At the r2SCAN+rVV10 level, the reaction Hf(NMe2)4 → C8H23HfN4* + H* (by C-H scission; Hf(NMe2)4 = tetrakis(dimethylamido)hafnium) at a full inhibitor layer of isopropanol (bound by iPrOH → C3H7O* + ½ H2; 3.8 per nm²) on clean Ru(0001) surface (1.57 nm² periodic slab model) (remark: an unconfirmed saddle; the inhibitors move aside, over an unknown barrier) shows a Bader charge of the reacting Ru atom at the transition state of 0.05 e, a Bader charge of the reacting C atom at the transition state of 0.29 e and a Bader charge of the reacting H atom at the transition state of -0.09 e.